Simulation summary

We ran r²SCAN+D3(BJ) on BiAg2SbS2Cl4 (Amm2, No. 38) and found that its mean atomic volume is 23 A^3/atom.